Simulation summary

Formula  Symmetry  System  Functional  Remark  Result
aminated monoclinic HfO2(001) bearing 3.8 μ-NH2 and 3.8 μ-OH per nm²  -  band of the bend of OH bonded to two Hf (the lower in wavenumber of 2 such; one mode per cell) at the reacting site before the step N-H* + SiMe3(NMe2) → N-SiMe3* + HNMe2, simulation cell of 1.1 nm²  rev-vdW-DF2  not checked against measurements  infrared intensity (per cell, field normal to the surface) 11 km/mol
indium gallium zinc oxide (InGaZnO4)  P2/m  W_In–V_Ga pair, cations ordered, In site, first shell of 6 O with mean distance 2.19 Å, m_tot = 1 μB at q = +1 and 0 μB at q = 0, metastable (not lowest-energy) state at q = +1  HISS  the same atoms are lower as another defect; such values missed their lab check  relaxation energy (charge +1, from the geometry of charge 0) 1.15 eV; Huang Rhys factor (charge +1, from the geometry of charge 0) 51; effective phonon energy (charge +1, along the +1/0 configuration coordinate) 19 meV; relaxation energy (charge 0, from the geometry of charge +1) 1.43 eV; Huang Rhys factor (charge 0, from the geometry of charge +1) 53; effective phonon energy (charge 0, along the +1/0 configuration coordinate) 24 meV